{"formula": "bare Co(0001) slab", "case": "MoCl5 adsorbed on a full inhibitor layer of trimethoxy(propyl)silane (bound by Si(nPr)(OMe)3 → SiC6H15O3* + ½ H2; 1.4 per nm²), 1.47 nm² supercell, gas pressure 10 Pa", "xc": "transition-state theory on optB88-vdW//r2SCAN+rVV10", "remark": "not checked against measurements; with estimated vibrations", "log10 of the fractional coverage of physisorbed or chemisorbed intact molecules in equilibrium with the gas at 400 °C, not counting reactions": 0.0}
{"formula": "hydroxylated monoclinic HfO2(-111), with 2.3 terminal OH and 2.3 bridging OH per nm²", "case": "reaction O-H* + MoO2Cl2 → O-MoO2Cl* + HCl at a full inhibitor layer of (dimethylamino)trimethylsilane (bound by SiMe3(NMe2) + H* → SiC3H9* + C2H7N; 3.1 per nm²), 1.31 nm² cell", "xc": "HSE06-D3(BJ)//r2SCAN+rVV10", "remark": "not checked against measurements; from a constrained structure, not a true saddle; the products lie above the transition state", "apparent barrier (transition state vs. separated reactants) [eV]": 1.04, "ΔETS, inhibited minus uninhibited surface, each at its best site [eV]": 3.03}